{"formula": "(110)-cut slab of alpha-PbO2-type GeO2 (Pbcn) with 4 cationic layers and vacuum on both sides", "case": "indexing cell 4.3 Å × 5.3 Å × 4.8 Å, HF uptake of 2 per 33 Å² per side", "xc": "r²SCAN+rVV10", "remark": "not checked against measurements", "eff. coordination no., cation layer 1 from the surface, avg. of both faces": 5.9, "eff. coordination no., cation layer 2 from the surface, avg. of both faces": 6.0}